First-principles data

Calculations on Ni2InSb (space group Pmn2_1, no. 31) (uniaxial strain ε = -1.5% along [001]) with PBEsol yield a lattice constant a of 3.859 Å, a lattice constant b of 6.136 Å, a lattice constant c of 5.396 Å, a density of 9.201 g/cm³, a mean distance to the nearest neighbour of 2.564 Å and a shortest distance from Sb to its first shell of neighbours of 2.524 Å.

Calculations on ordered Sr0.5Ca0.5O (space group P-6m2, no. 187) with PBEsol yield a lattice constant a of 3.405 Å, a lattice constant c of 5.974 Å, a density of 4.421 g/cm³, a mean distance to the nearest neighbour of 2.450 Å and a shortest distance from Ca to another atom of 2.430 Å.